Computed values

beta-Li3N [P63/mmc] | DFT-r2SCAN | hole eff. mass (ab plane) 1.6 m_0 | hole effective mass along the c axis 3.6 m_0
BNbNi2O6 [Pnma] | r²SCAN+U | electron effective mass 9.60 m_0
Ni2SnZr2 [P4_2/mnm] | DFT-r2SCAN | CIELAB lightness 78 | CIELAB a* 1 | yellowness (b*) 1 | C* 1
As3C3Nb2Zr4 [C2/c] | DFT-r2SCAN | resistivity–mean free path product along the worst axis 40.8 ×10⁻¹⁶ Ω m²